Calculated properties

## Pt(111) on SiO2(001) (α-cristobalite structure)
r2SCAN+rVV10 results
equilibrium interface separation deq: 1.66 Å

## Fd-3m ZrW2(111)/R-3m MgB9N(0001) stack
r2SCAN+rVV10 with HSE06 band edges results
remark: this method failed a lab check: a barrier's change between two metals on one substrate
Schottky barrier Φn: 0.737 eV
Schottky barrier Φp: 1.62 eV

## film of Fm-3m Ag(100) on Pnma CaH2(001), coincidence cell 3
r2SCAN+rVV10 results
remark: this method failed a lab check: work of separation
work of separation: 0.936 J m-2

## Pm-3m SrTiO3(100) on Pnma ThS2(100)
r2SCAN+rVV10 results
work of separation: 1.15 J m-2
shortest film–substrate distance: 2.25 Å
dipole-induced potential shift at the interface: -1.64 eV

## In0.1875Al0.125Ga0.6875As/Al0.25Ga0.75As0.5625Sb0.4375 interface, (001) orientation, at the in-plane lattice constant of GaAs
HSE06 + spin-orbit coupling results
electron barrier from In0.1875Al0.125Ga0.6875As into Al0.25Ga0.75As0.5625Sb0.4375: 0.367 eV
hole barrier from In0.1875Al0.125Ga0.6875As into Al0.25Ga0.75As0.5625Sb0.4375: -0.470 eV
computed bandgap of In0.1875Al0.125Ga0.6875As: 1.23 eV
computed bandgap of Al0.25Ga0.75As0.5625Sb0.4375: 1.13 eV

## β-Ga1.75Al0.25O3/β-Ga1.75In0.25O3 interface, (−201) orientation, at the in-plane lattice constant of β-Al0.5In0.25Ga1.25O3
a dielectric-dependent hybrid + spin-orbit coupling results
remark: this method failed a lab check: barrier for holes
hole barrier from β-Ga1.75Al0.25O3 into β-Ga1.75In0.25O3: -0.123 eV

## P2_1/c Ca3WO6(10-1) grown on P-4m2 AlInAs2(112) [zincblende (110)]
r2SCAN+rVV10 with HSE06 band edges results
hole barrier from Ca3WO6 into AlInAs2: -3.18 eV
electron barrier from AlInAs2 into Ca3WO6: 0.0457 eV

## R-3m LiCoO2(10-14) grown on P-4m2 AlInP2(001) [zincblende (100)]
r2SCAN+rVV10 with HSE06 band edges results
hole barrier from LiCoO2 into AlInP2: -1.43 eV
electron barrier from AlInP2 into LiCoO2: 0.632 eV

## film of Fm-3m NaBr(100) on C2/c Li3TaO4(001)
r2SCAN+rVV10 results
work of separation: 0.516 J m-2
shortest film–substrate distance: 2.38 Å
dipole-induced potential shift at the interface: 0.218 eV

## vertical ZrNI/GeH heterostructure of monolayers
r2SCAN+rVV10 with HSE06 band edges results
electron barrier from GeH into ZrNI: -1.05 eV

## film of Im-3m Li(110) on P6_3/mmc Re(10-11), coincidence cell 4
r2SCAN+rVV10 results
work of separation: 2.49 J m-2
shortest film–substrate distance: 2.70 Å
contact potential: -1.91 eV

## La2MgNi16 (R3m, no. 160)
r2SCAN results
bulk modulus: 150 GPa

## Cu2SnTe3 (Imm2), (031) surface
r2SCAN+rVV10 results
E_surf: 0.44 J m-2

## P-6m2 WN(10-10)/Fd-3m Ge(111) stack, coincidence cell 3
r2SCAN+rVV10 with HSE06 band edges results
remark: this method failed a lab check: a barrier's change between two metals on one substrate
Schottky barrier Φn: 0.747 eV
Schottky barrier Φp: -0.0756 eV

## film of Im-3m Nb(100) on P-62m Pd2Ge(10-11)
r2SCAN+rVV10 results
work of separation: 3.92 J m-2
shortest film–substrate distance: 2.62 Å
contact potential: -0.984 eV

## film of Pbcn W2C(010) on Fm-3m Cu(111), coincidence cell 3
r2SCAN+rVV10 results
work of separation: 4.06 J m-2
shortest film–substrate distance: 2.09 Å
contact potential: -0.208 eV

## SnSb2Te4 on PtTeS
HSE06 with r2SCAN's spin-orbit shift results
remark: unreliable, as it has next to no gap
computed bandgap of PtTeS: 1.23 eV
computed bandgap of SnSb2Te4: 0.585 eV

## a-Ba2Y2O5/GaN interface
r2SCAN results
remark: a learned potential made the glass
density of the dielectric: 4.92 g/cm^3
optical permittivity of the dielectric: 3.53

## film of Im-3m Na(110) on F-43m SiC(110)
r2SCAN+rVV10 results
remark: this method failed a lab check: work of separation
work of separation: 1.22 J m-2

## ZrN on Ga2AsSb(001)
r2SCAN with HSE06 band edges results
remark: this method failed a lab check: a barrier's change between two contacts on one III–V crystal; this method failed a lab check: a barrier's change between two nitrides or other such compounds on Si or Ge
Schottky barrier Φn: 0.329 eV
Schottky barrier Φp: 0.0829 eV

## film of Fd-3m MgSc2S4(110) on Pm-3m SrTiO3(110), coincidence cell 2
r2SCAN+rVV10 results
work of separation: 1.00 J m-2
shortest film–substrate distance: 1.86 Å
dipole-induced potential shift at the interface: 0.341 eV

## film of Pm-3m Rb3AuO(110) on I-42d CuGaS2(110)
r2SCAN+rVV10 results
work of separation: 0.405 J m-2
shortest film–substrate distance: 3.37 Å
dipole-induced potential shift at the interface: -2.81 eV

## ZnH4C4O4 (C2/c, no. 15)
r2SCAN+rVV10 results
bulk modulus: 25 GPa

## film of R-3m SnSb2Te4(0001) on Pca2_1 ZrO2(100)
r2SCAN+rVV10 results
work of separation: 0.343 J m-2
shortest film–substrate distance: 3.16 Å
dipole-induced potential shift at the interface: -0.463 eV